Calculated properties

At the scalar-relativistic ωB97M-V level, a neutral Nb atom interacting with a second neutral Nb atom in vacuum (collision: head-on, energy: CM frame, electronic state: lowest found) (remark: not checked against measurements) shows a minimum approach distance at an energy of 1000 eV of 0.661 Å and a minimum approach distance at an energy of 3000 eV of 0.4704 Å.
At the B2GP-PLYP-D3(BJ)//ωB97X-D3(BJ) level, the gas-phase dissociative electron attachment e⁻ + GaBr3(py) → GaBr2(py)⁻ (as loosely held pieces) + Br (py: pyridine) (remark: not checked against measurements) shows an Eth (thermochemical, 0 K) of 1.49 eV.
At the rev-vdW-DF2 level, adsorbed Al(CH₃)Br on Al-terminated Al₃Ta(110) shows a net charge of the adsorbed species by Bader analysis of -0.31 e, a ΔΦ upon adsorption (1 adsorbate per 1.4 nm²) of 0.12 eV and a top harmonic vibrational frequency of the adsorbed species of 3004 1/cm.
At the r2SCAN level, F_O in amorphous Ga-Zn oxide (Ga:Zn = 1:5) (O site originally coordinated by Ga (1.81 Å) and two Zn (1.86 and 1.92 Å)) (remark: a learned potential made the glass; not checked against measurements; one site in one model) shows a ΔE for filling V_O with ½F₂ (q = 0 → +1, EF = E_CBM, negative if favorable) of -4.56 eV and a ΔE for filling V_O with ½F₂ (q = +2 → +1, EF = E_CBM, negative if favorable) of -4.13 eV.
At the RPBE//r²SCAN+rVV10 level, the reaction C6H6 → C6H5* + H* (by C-H scission) on bare Cu(111) (0.88 nm² cell) (remark: not checked against measurements) shows an adsorbed-product state energy with respect to the isolated reactants of 1.63 eV.
According to r²SCAN+rVV10, a surface Mo atom (bonded to 2 H, O and 10 Mo; 1.1 Å below the adsorbate-free surface's top heavy atom) beside the adsorbed product of the step H2 → H* + H* (H2 dissociates at a bond to H) on O-covered Mo(110) (0.50 ML, threefold sites, 2×1) (adsorbed at an areal density of 0.89/nm²) (remark: the product may have lower forms) has a length of the shortest molybdenum–hydrogen bond of 1.86 Å, a distance from Mo to its farthest bonded H neighbor of 2.06 Å, a d(Mo–O) of 2.06 Å, a minimum Mo–Mo bond length of 2.65 Å and a longest Mo–Mo bond of 3.22 Å.
At the DD-RSH-CAM level, interstitial Ru in trigonal Te (space group P3121) shows a nearest-neighbour Ru–Te distance, charge state +2 of 2.54 Å, a nearest-neighbour Ru–Te distance, charge state +1 of 2.54 Å, a nearest-neighbour Ru–Te distance, charge state 0 of 2.59 Å and a nearest-neighbour Ru–Te distance, charge state -1 of 2.51 Å.
According to LC-ωPBE-D3(BJ)/SMD//B3LYP-D4, the aqueous cleavage of the Si-O bond of Si(OSiH3)2(CH3)-OSiH3 (a cluster model of a low-k organosilicate) by OH⁻ (3 further explicit waters, etchant at 1 mol/L, associative path) (remark: this method missed its lab check; the change with temperature is unreliable) has a log10 of the per-bond transition state theory rate in s⁻¹ at 80 °C in 1 M etchant of 1.4.
According to r²SCAN-D4//ωB97X-D3(BJ), the gas-phase reaction HfCpCl3 + SiH(NH2)3 → HfHCpCl2 + SiCl(NH2)3 (second reactant: a molecular model of a hydride on nitride; surface modeled: silicon nitride) (remark: not checked against measurements; the saddle lies below the separated products; another of the model's groups binds in the highest saddle, which may lie too low) has an activation enthalpy at 298 K relative to the separated reactants on the singlet surface of 17.0 kJ mol⁻¹.
According to PBEsol + a Boltzmann size-effect model, B2 CuSc (no grain boundaries, completely diffuse surface scattering, orientation average) (remark: not checked against measurements; its bulk resistivity comes from a calculation that missed its lab check) has a thin-film resistivity at 295 K and 5 nm thickness of 30.8 μΩ-cm, a thin-film resistivity at 295 K and 10 nm thickness of 25.7 μΩ-cm, a thin-film resistivity at 295 K and 20 nm thickness of 23.3 μΩ-cm and a thin-film resistivity at 295 K and 50 nm thickness of 22.0 μΩ-cm.
At the PBEsol level, InPd₂Hf₂ (space group P4/mbm, no. 127) (after r2SCAN structural relaxation) shows a ⟨vF⟩ of 4.84 ×10⁵ m/s.
At the r²SCAN+rVV10 level, anatase TiO₂ with 1 Be_Ti + 1 Be_i per 16 f.u. (lowest-energy config. found, stress σ = 0, s.g. P1, ideal anatase axes a ≤ b) (remark: not checked against measurements) shows an a of 3.772 Å, a lattice parameter b of 3.779 Å, a unit cell parameter c of 9.526 Å, a V per formula unit of 33.94 Å^3 and a maximum angular distortion of the unit cell from 90° of 0.1 degrees.
At the PBEsol on rescaled r²SCAN geometries level, a free-standing 0.84 nm thick (001) film of NiSi (space group Pnma) (12 atomic layers, both faces Si-terminated and cut 0.59 Å above the next Ni layer, with 5.9 H atoms/nm² adsorbed in an ordered layer on the top face, 300 K, current along [100]) (remark: not checked against measurements; for the clean film: a slightly lower magnetic state may exist) shows a ballistic conductance ratio G/G_clean (same crystallographic direction) of 0.715.
According to HSE06 (partly with r²SCAN force constants) + T-matrix and Boltzmann transport, a Mg_{B} center in c-BAs (1×10²⁰ cm⁻³ of defects in the -1 charge state, neglecting phonon-carrier scattering) (remark: the same calculation in r2SCAN missed its lab check on dopants that give free carriers) has a phonon thermal conductivity kph at room temperature for a Casimir length of 20 nm of 17.3 W/(m K), a phonon thermal conductivity kph at room temperature for a Casimir length of 100 nm of 41.6 W/(m K) and a phonon thermal conductivity kph at room temperature for a Casimir length of 1000 nm of 75.1 W/(m K).
At the r2SCAN level, the (101)[010] symmetric tilt grain boundary in C11b WSi2 (extension normal to the interface at 0 K, in-plane cell vectors frozen, 24-site bicrystal, minimum width 3.2 Å, interfaces 12 Å apart, 450 eV kinetic energy cutoff, strain relative to the solute-free bicrystal length, tensile stress positive) shows a tensile stress at 15.75% strain of 41.2 GPa.
At the PBEsol level, t-Hf₀.₇₅Zr₀.₂₅O₂ (space group P42/nmc) with uncompensated vacancies on 6.25% of the O sublattice (stress-free, Hf₂₄Zr₈O₆₀ SQS supercell, one configuration) (remark: not checked against measurements; the tetragonal cell is distorted, and is tetragonal only on average; the cell is held, and may deform if free; the gap is narrow, which makes responses unsure) shows an orientationally averaged ε∞ of 6.50.
At the r²SCAN+rVV10 level, the band of the Ge-H stretch of GeH bonded to three Si (2 modes per cell) at the reacting site before the step H* + H* → H2(g) (at neighbouring atoms of two dimers in one row (Ge-H and Ge-H)) on otherwise clean Si(001)-2×1 (2.4 nm² cell) (remark: not checked against measurements; this method's intensities are noisy on Si and Ge, and weak ones by twofold or more) shows an infrared band strength per cell for out-of-plane polarisation of 41 km/mol.
At the r2SCAN level, S on C's site in C (space group Fd-3m) shows an unpaired-electron count n_unp at a net charge of +2 of 0.0, an unpaired-electron count n_unp at a net charge of +1 of 1, an unpaired-electron count n_unp at a net charge of 0 of 0.0, an unpaired-electron count n_unp at a net charge of -1 of 1, a m_loc(S), q = +1, PAW-sphere projection of 0.17 μ_B and a m_loc(S), q = -1, PAW-sphere projection of 0.17 μ_B.
According to r²SCAN + T-matrix and Boltzmann transport, a Li_{Al} center in wurtzite AlN (space group P6₃mc, no. 186) (defect charge -2, conc. 1E20 cm-3, w/o free-carrier scattering, directional avg.) (remark: this method missed its lab check on dopants that give free carriers; the defect's scattering is probably a little low) has a phonon thermal conductivity kph at room temperature for a Casimir length of 20 nm of 30.8 W/(m K), a phonon thermal conductivity kph at room temperature for a Casimir length of 100 nm of 71.7 W/(m K) and a phonon thermal conductivity kph at room temperature for a Casimir length of 1000 nm of 139 W/(m K).
At the r²SCAN-D4//ωB97X-D3(BJ) level, the gas-phase ion-pair formation e⁻ + InMe2(vinyl) → InMe(vinyl)⁺ + CH3⁻ + e⁻ (remark: not checked against measurements) shows an Eth (thermochemical, 0 K) of 8.53 eV.
According to r²SCAN+rVV10, the reaction Al* + 3 F* + 2 THF(g) → Al vacancy + AlF3(THF)2(g) at a top Al atom (originally bonded to 3 O and 3 F) on fluorinated α-phase Al₂O₃(0001) with 15.3 F per square nanometre (lateral cell area of 1.37 nm²) (remark: not checked against measurements) has an overall reaction energy, normalized per atom removed of 2.22 eV.
According to B2GP-PLYP-D3(BJ)//ωB97X-D3(BJ), the gas-phase dissociative electron attachment e⁻ + EtCOMe → CH3CO⁻ + C2H5 (parent molecule: 2-butanone) (remark: not checked against measurements) has an Eth (thermochemical, 0 K) of 3.12 eV.
According to rev-vdW-DF2 with spin-orbit coupling, a stack of MoSe2, MoSe2 and WSe2 (bottom to top) in AbA BcB CbC stacking (anion positions in capital letters, lowest plane first, strained to remove the lattice mismatch) (remark: not checked against measurements) has a calculated Eg of 0.89 eV.
At the PBEsol level, a stack of orthorhombic Hf0.5Zr0.5O2 between TiN(111) electrodes (the stack's interface 2) (remark: one small model of the interface; the same calculation in HSE06 failed its lab check on electron barriers) shows a valence band offset between the electrode Fermi level and the oxide VBM of 3.45 eV.
At the optB88-vdW//rev-vdW-DF2 level, RhCp(CO)2 adsorbed on Rh(111) precovered with 1.9 (Cp) per nm² (simulation cell of 1.57 nm² in the surface plane) (remark: the same calculation in rev-vdW-DF2 missed its lab check on clean surfaces; it may split as it lands) shows a shift in adsorption energy vs. the clean surface (positive if weaker) of -0.05 eV.
According to RPBE ΔSCF on r²SCAN+rVV10 geometries, a C atom (bonded to H and 2 C; the higher in binding energy of 2 such) of gaseous pyridine (isolated molecule) has a C 1s core ionization energy (vacuum-level reference, calibrated using one measured peak) of 290.90 eV and a ΔEB(C 1s) relative to C bound to 4 H in CH₄(g) of 0.06 eV.
At the RPBE//rev-vdW-DF2 level, the reaction TiCl* → Ti* + Cl* on Si-terminated C54-TiSi2(111) precovered with 8.8 Si per nm² (1.36 nm² cell) shows an ETS − EIS, with the adsorbed reactant as initial state of 1.06 eV, an activation barrier for the back reaction starting from separately adsorbed products of 0.22 eV and a change in apparent activation energy relative to the clean surface, both measured from the gas phase of -0.34 eV.
According to scalar-relativistic LDA, a pair of neutral Tc and I atoms in vacuum (vs. Ecm, classical scattering on the repulsive part of V(r), lowest state found) (remark: not checked against measurements) has a MTCS at 100 eV of 5.45 Å², a MTCS at 300 eV of 3.51 Å², a MTCS at 1000 eV of 1.94 Å² and a MTCS at 3000 eV of 1.05 Å².
At the r2SCAN level, a Sn_{In} center in bixbyite In₂O₃ (space group Ia-3, no. 206) (net charge +1, on the indium lattice site with 6 In–O bonds of 2.18 Å) (remark: such values missed their lab check, which had only other elements) shows an initial-state In 3d BE shift vs. the perfect crystal (avg. of 6 atoms, 3.4 Å from defect center) of 0.43 eV and an initial-state In 3d BE shift vs. the perfect crystal (avg. of 3 atoms, 3.8 Å from defect center) of 0.34 eV.
According to ωB97X-D3(BJ), gaseous MoCl3(NCMe)2 (name: bis(acetonitrile)trichloromolybdenum) has an angle subtended at Mo by two N atoms of 180 degrees.
According to r2SCAN, an In atom (bonded to 6 O at 2.12 to 2.30 Å) in amorphous In-Zn-O with In:Zn = 1:1 (quenched, defect-free, sample ID 4) (remark: such values missed their lab check, which had only other elements; a learned potential made the glass) has a ¹¹⁵In nuclear quadrupole coupling constant (C_Q) of -140 MHz and a ηQ of 0.58.
At the RPBE//r²SCAN+rVV10 level, the removal of one surface atom as NiO(g) on initially bare NiAl(110), after adsorbing 17.3 O per nm² (0.92 nm² cell) (remark: not checked against measurements; a rebuilt layer, which a real surface needn't reach; an upper bound; r2SCAN+rVV10's magnetism here may be an artefact) shows an E_rem, lowest value among the sites found, any ligands sourced from the surface of 5.65 eV.